Calculated properties

Task: estimate the PBE0@PBE result for Mo4SSe7 [Pm] (uniaxial strain ε = +1% along [100]).
Answer: calculated minimum direct energy gap 2.417 eV